[DFT-r2SCAN] Y2LuInO (P4/mmm): electron-phonon resistivity at 300 K = 42.3 μΩ cm
[SCAN+rVV10] Li2MgHgF6 (R3): formation energy = -2.91 eV atom⁻¹
[AM05] Ni3In2Sb (P6/mmm): formation energy = -0.20 eV atom⁻¹
[MACE-MPA-0 (machine-learned potential)] Rh2PtNiAl4 (R-3m), +4.5% [1-100]/[0001] shear strain: lowest zone-center optical phonon frequency (negative if imaginary) = 85.55 1/cm